Calculated properties

At the HISS level, an As dangling bond (backed by one Al, one Ga and one In) with added Cl near the interface of Al2O3 on As-terminated In0.5Ga0.5As(001) (in In₀.₅Ga₀.₅As, 0.8 Å from the lower As-terminated In₀.₅Ga₀.₅As(001)/Al₂O₃ interface (no. 2)) (remark: one site in one model; shallow levels aren't counted; a lower structure may be missing; the passivant doesn't stay bonded at the defect; includes a wider rearrangement of the stack; the defect moves or rebonds away from this site) shows a stable charge with the Fermi level at the VBM of In0.5Ga0.5As of -1 e and a stable charge with the Fermi level at the CBM of In0.5Ga0.5As of -2 e.